Simulation summary

According to PBEsol on HSE06 geometries, a Rh-on-Hf substitution in ordered Hf0.5Zr0.5O2 in Pc, No. 7 (polar orthorhombic phase, Hf and Zr in alternate (001) planes, charge +1, spin 1, about C1 symmetry, nucleus: Zr with 7 O at 2.03 to 2.33 Å, 3.4 Å from the atom with the most spin) (remark: hardly checked against measurements for such a metal; the isotropic part is numerically unsure by about 3 MHz; the isotropic part lacks core polarization) has a ⁹¹Zr isotropic hyperfine coupling constant of -6.87 MHz.
According to r²SCAN on HSE06 geometries, N on O's site next to Y on Zr's site in monoclinic ZrO2 in P21/c (charge +3, spin 1/2, on the O site with 3 Zr at a mean 2.09 Å, about C1 symmetry, nucleus: Zr with 6 O at 2.07 to 2.20 Å and 1 N at 2.42 Å, 2.42 Å from the atom with the most spin) (remark: the isotropic part is numerically unsure by about 3 MHz; the isotropic part lacks core polarization; in a test radical the isotropic part was over 25% off the all-electron value) has a ⁹¹Zr isotropic hyperfine coupling constant of 7.62 MHz.